Computed values

r²SCAN+rVV10 predicts that the reaction MoO2Cl2 → MoO2Cl* + Cl* at a full inhibitor layer of 1,3-diisopropylimidazol-2-ylidene (bound by IiPr → C9H15N2* + ½ H2; 1.7 per nm²), less one molecule per cell, on bare TiN(100) surface (slab cell with a surface area of 1.78 nm²) (remark: its electronic state is in doubt) has a Bader charge of the reacting Ti atom at the transition state of 1.86 e, a Bader charge of the reacting Mo atom at the transition state of 1.64 e and a Bader charge of the reacting Cl atom at the transition state of -0.75 e.